Simulation summary

| compound | symmetry | system | method | nearest-neighbour N–Zr distance, charge state -1 [Å] | off-center displacement of N (charge state -1) [Å] |
|---|---|---|---|---|---|
| ordered Hf<sub>0.5</sub>Zr<sub>0.5</sub>O<sub>2</sub> | P2<sub>1</sub>, monoclinic | nitrogen-on-oxygen substitution, ordered alloy, lattice site 2a, coordination shell Zr ×2, Hf ×1, O ×1 at avg. 2.21 Å | DD-RSH-CAM | 1.99 | 0.03 |
| ferroelectric orthorhombic ZrO<sub>2</sub> | - | nitrogen-on-oxygen substitution, Wyckoff 4a site, coordinated by 3 Zr and 1 O, mean neighbour distance 2.23 Å | DD-RSH-CAM | 2.00 | 0.05 |